Within PBEsol on r2SCAN geometries, Ir impurity in Ti5Si3 [P6_3/mcm] (element-rich limits at μi = μi(pure element) or where a vacancy formation energy reaches zero, other compounds neglected) (remark: the same calculation in r2SCAN missed its lab check) is found to have an equilibrium activation energy for diffusion by the Ti vacancy mechanism, relative to its most stable site (Ti-rich limit) of 6.88 eV and an activation energy for Ti-vacancy-mediated diffusion at equilibrium under Si-rich conditions, referenced to the most stable site of 4.34 eV.

Sc impurity in TiB2 [P6/mmm] (element-rich limits at μi = μi(pure element) or where a vacancy formation energy reaches zero, other compounds neglected) was studied in RPBE on r2SCAN geometries (remark: the same calculation in r2SCAN missed its lab check; may not be converged with the cell's size; this route is in doubt), where its equilibrium activation energy for diffusion by the Ti vacancy mechanism, relative to its most stable site (Ti-rich limit) equals 10.78 eV and its activation energy for Ti-vacancy-mediated diffusion at equilibrium under B-rich conditions, referenced to the most stable site equals 7.67 eV.

Within RPBE on r2SCAN geometries, dissolved Ca in TiN [Fm-3m] (rich limits set by the pure elements or spontaneous vacancies, ignoring other compounds) (remark: the same calculation in r2SCAN missed its lab check) is found to have an equilibrium activation energy for diffusion by the Ti vacancy mechanism, relative to its most stable site (Ti-rich limit) of 5.09 eV and an activation energy for Ti-vacancy-mediated diffusion at equilibrium under N-rich conditions, referenced to the most stable site of 3.33 eV.

Within RPBE on r2SCAN geometries, In impurity in Ti2N [P4_2/mnm] (element-rich limits at μi = μi(pure element) or where a vacancy formation energy reaches zero, other compounds neglected) (remark: the same calculation in r2SCAN missed its lab check; this route is in doubt) is found to have an equilibrium activation energy for diffusion by the Ti vacancy mechanism, relative to its most stable site (Ti-rich limit) of 4.70 eV and an activation energy for Ti-vacancy-mediated diffusion at equilibrium under N-rich conditions, referenced to the most stable site of 2.93 eV.

Fe impurity in TiC [Fm-3m] (element-rich limits at μi = μi(pure element) or where a vacancy formation energy reaches zero, other compounds neglected) was studied in PBEsol on r2SCAN geometries (remark: the same calculation in r2SCAN missed its lab check; this route is in doubt), where its equilibrium activation energy for diffusion by the Ti vacancy mechanism, relative to its most stable site (Ti-rich limit) equals 10.24 eV, its activation energy for C-vacancy-mediated diffusion at equilibrium under Ti-rich conditions, referenced to the most stable site equals 3.28 eV, its activation energy for Ti-vacancy-mediated diffusion at equilibrium under C-rich conditions, referenced to the most stable site equals 9.57 eV and its equilibrium activation energy for diffusion by the C vacancy mechanism, relative to its most stable site (C-rich limit) equals 5.28 eV.